{"compound": "cubic MgZnAl", "space_group": "F-43m, #216", "method": "GAM", "lowest optical phonon at the zone centre (negative if imaginary) [cm⁻¹]": 233.2}